Computed values

Task: estimate the TASK result for an N dangling bond (backed by three Al) with Se in place of the N near the interface of Al2O3 on Al0.25Ga0.75N(0001) (1.3 Å into the Al0.25Ga0.75N from interface 2, the N face, (000-1), of Al0.25Ga0.75N against Al2O3) (remark: one site in one model; shallow levels aren't counted; the carrier is trapped on other atoms nearby).
Answer: stable charge with the Fermi level at the VBM of Al0.25Ga0.75N 1 e and stable charge with the Fermi level at the CBM of Al0.25Ga0.75N 0.00 e